DFT results

Calculations on Y4AlAs5 (yttrium aluminum arsenide) (space group I4/m) with r²SCAN yield a ρ_calc of 5.320 g/cc, an average nearest-neighbor distance of 2.776 angstrom, an a-axis lattice constant of 9.040 angstrom, a c-axis lattice parameter of 5.785 angstrom and an average of the 6 shortest interatomic distances from the As site of 2.872 angstrom. With r²SCAN+rVV10, we obtain for La2Sb2Te3 (space group R-3m) a ρ_calc of 6.552 g/cc, an average nearest-neighbor distance of 3.153 angstrom, an a-axis lattice constant of 4.075 angstrom, a c-axis lattice parameter of 47.80 angstrom and an average of the 3 shortest interatomic distances from the La site of 3.184 angstrom. With HSE06, we obtain for CoRh3Sb4S4 (space group R3) a ρ_calc of 7.670 g/cc, an average nearest-neighbor distance of 2.417 angstrom, an a-axis lattice constant of 8.440 angstrom, a c-axis lattice parameter of 10.35 angstrom and an average of the 4 shortest interatomic distances from the Sb site of 2.539 angstrom. With r²SCAN, we obtain for In5Ga2N7 (space group R3m) a ρ_calc of 6.691 g/cc, an average nearest-neighbor distance of 2.063 angstrom, an a-axis lattice constant of 3.433 angstrom, a c-axis lattice parameter of 59.21 angstrom and an average of the 4 shortest interatomic distances from the N site of 2.108 angstrom. Calculations on Zr3TaC2 (zirconium tantalum carbide) (space group C2/m) with r²SCAN yield a ρ_calc of 8.124 g/cc, an average nearest-neighbor distance of 2.214 angstrom, an a-axis lattice constant of 11.34 angstrom, a b of 6.590 angstrom, a c-axis lattice parameter of 5.537 angstrom and a lattice angle β of the conventional cell of 108.9 °. With r²SCAN, we obtain for cubic perovskite lanthanum scandate (space group Pm-3m) a ρ_calc of 5.770 g/cc, an average nearest-neighbor distance of 2.196 angstrom, an a-axis lattice constant of 4.056 angstrom and an average of the 6 shortest interatomic distances from the Sc site of 2.028 angstrom. As measured, LaScO3 (perovskite, Pnma) has a density of 5.786 g/cm³ (from unit-cell volume). With r²SCAN, we obtain for Pd3Hf intermetallic (space group Pm-3m) a ρ_calc of 13.12 g/cc, an average nearest-neighbor distance of 2.813 angstrom, an a-axis lattice constant of 3.979 angstrom and an average of the 12 shortest interatomic distances from the Hf site of 2.813 angstrom. Calculations on MgAuP (space group P63/mmc) with r²SCAN yield a ρ_calc of 7.685 g/cc, an average nearest-neighbor distance of 2.609 angstrom, an a-axis lattice constant of 4.169 angstrom, a c-axis lattice parameter of 7.243 angstrom and an average of the 12 shortest interatomic distances from the Mg site of 3.012 angstrom.